## ZnCdSe2 (R3m), (0001)-plane biaxial strain: +3%, cell clamped out of plane
PET-OMAD-S+D3(BJ) (machine-learned potential) results
lowest zone-center optical phonon frequency (negative if imaginary): 43.71 cm^-1

## TiZrCa2O6 (P4/mmm)
rigid-ion Morse (force field) results
lowest zone-center optical phonon frequency (negative if imaginary): -197.9 cm^-1

## GeSi3O8 (C2), P = 16 GPa
LDA results
lowest zone-center optical phonon frequency (negative if imaginary): 85.55 cm^-1

## GaIn2As3 (P3m1), under biaxial strain of +4.5% in the (0001) plane
PBEsol results
lowest zone-center optical phonon frequency (negative if imaginary): 39.11 cm^-1

## AuCuGe2 (Pmn2_1)
PET-OMat-S (machine-learned potential) results
lowest zone-center optical phonon frequency (negative if imaginary): 25.73 cm^-1

## MgScSe2I (I-4m2), at 6 GPa
PET-OMAD-S+D3(BJ) (machine-learned potential) results
lowest zone-center optical phonon frequency (negative if imaginary): -49.06 cm^-1

## SiGe (P-6m2)
PBE results
lowest zone-center optical phonon frequency (negative if imaginary): 51.54 cm^-1

## alpha-PbO (P4/nmm)
LDA results
lowest zone-center optical phonon frequency (negative if imaginary): 88.43 cm^-1

## WSSe, sheet, +1.2% biaxial strain in its plane
GFN1-xTB (tight binding) results
lowest zone-center optical phonon frequency (negative if imaginary): 209.9 cm^-1

## Ni3Pt2Co (Cm)
MACE-MPA-0 (machine-learned potential) results
lowest zone-center optical phonon frequency (negative if imaginary): 94.72 cm^-1

## AlSnGe2 (Pmm2)
MACE-MPA-0 (machine-learned potential) results
lowest zone-center optical phonon frequency (negative if imaginary): 36.75 cm^-1

## YScN2 (P4/mmm)
PBE results
lowest zone-center optical phonon frequency (negative if imaginary): -153.8 cm^-1

## MoWS3Te (P3m1), under biaxial strain of -1.5% in the (0001) plane
PBE+D3(BJ) results
lowest zone-center optical phonon frequency (negative if imaginary): 35.89 cm^-1

## Sn5GeSi10 (P2)
GFN1-xTB (tight binding) results
lowest zone-center optical phonon frequency (negative if imaginary): 30.56 cm^-1

## Bi2Mg2Ca (P-3m1), under biaxial strain of +1% in the (0001) plane
WC results
lowest zone-center optical phonon frequency (negative if imaginary): 55.93 cm^-1

## Cu2Na (Fd-3m)
LDA results
lowest zone-center optical phonon frequency (negative if imaginary): 129.2 cm^-1

## GeSe, two-dimensional structure
PBE results
lowest zone-center optical phonon frequency (negative if imaginary): 73.26 cm^-1

## cubic SrF2 (Fm-3m), under biaxial strain of +0.5% in the (110) plane
r2SCAN results
lowest zone-center optical phonon frequency (negative if imaginary): 215.2 cm^-1
mean electronic dielectric constant ε∞: 2.155
experiment: unstrained SrF2 (fluorite, Fm-3m): electronic permittivity 2.07 (80 K)

## WS2, two-dimensional structure, in-plane εxx = εyy = +1.5%
rVV10 results
lowest zone-center optical phonon frequency (negative if imaginary): 273.1 cm^-1

## CaF2-type CoSi2, under biaxial strain of +1.6% in the (001) plane
rev-vdW-DF2 results
lowest zone-center optical phonon frequency (negative if imaginary): 308.6 cm^-1

## NiCo2Si6 (P-3m1)
PBEsol results
lowest zone-center optical phonon frequency (negative if imaginary): 98.79 cm^-1

## Se2S (C2), under biaxial strain of -1% in the (001) plane
PBE+D3(BJ) results
lowest zone-center optical phonon frequency (negative if imaginary): 128.3 cm^-1

## YSc4N5 (C2/m)
PBE results
lowest zone-center optical phonon frequency (negative if imaginary): 174.6 cm^-1

## Ag2CaNI (P4/mmm)
PET-MAD-S 1.6 (machine-learned potential) results
lowest zone-center optical phonon frequency (negative if imaginary): 67.40 cm^-1